First-principles data

Zr$_{5}$Zn$_{2}$Sn intermetallic (space group #69), neutral Zr-on-Zn antisite, supercell of 32 atoms
functional: BEEF-vdW
density of states within about 0.4 eV of the Fermi energy: 1.157 states/eV per atom